Calculated properties

Within r2SCAN, an O atom (bonded to 2 Ga and 1 Zn; 2.88 Å from the defect) at interstitial H (charge -1; as a hydroxyl; nearest metals Ga at 2.6 Å, Zn at 2.6 Å, Ga at 2.7 Å, Zn at 2.7 Å and In at 3.0 Å) in amorphous InGaZnO4 (cooled at 270 K/ps) (remark: not checked against measurements; a learned potential made the glass; it may ionize in a larger cell; metals trap two of the electrons, and in HSE06 such forms are almost never as stable as charge +1; includes a lasting rearrangement of the glass; without the cell's charged background, about 0.2 eV higher per unit of positive charge; with the core hole its sign may differ) is found to have an initial-state O 1s binding energy relative to the average for oxygen in the defect-free film of 0.18 eV and an initial-state O 1s core-level binding energy shift relative to the same atom in the defect-free structure of -0.27 eV.
Within transition-state theory on HSE06-D3(BJ)//r2SCAN+rVV10, the reaction O-Hf(C5H5)(OH)2* + H2O → O-Hf(OH)3* + CpH (co-reactant's ligand exchange; following O-H* + HfCp(NMe2)3 → O-Hf(C5H5)(NMe2)2* + HNMe2 and then O-Hf(C5H5)(NMe2)2* + H2O → O-Hf(C5H5)(NMe2)(OH)* + HNMe2 and then O-Hf(C5H5)(NMe2)(OH)* + H2O → O-Hf(C5H5)(OH)2* + HNMe2; the grafted Hf is bonded to one O of the surface) on hydroxylated (101) surface of α-cristobalite SiO2, 4.9 OH nm⁻², all single silanols (1.63 nm² cell) (remark: r2SCAN+rVV10 missed its lab check on barriers; a higher saddle may lie on the way) is found to have a log10 of the reaction rate per free site in s⁻¹ from the gas at 1 Torr and 100 °C of -5.7, a log10 of the reaction rate per free site in s⁻¹ from the gas at 1 Torr and 200 °C of -4.0, a log10 of the reaction rate per free site in s⁻¹ from the gas at 1 Torr and 300 °C of -2.9, a log10 of the reaction rate per free site in s⁻¹ from the gas at 1 Torr and 400 °C of -2.1, a log k (base 10, s⁻¹) referenced to the adsorbed state, T = 100 °C of -3.9 and a log k (base 10, s⁻¹) referenced to the adsorbed state, T = 200 °C of -0.4.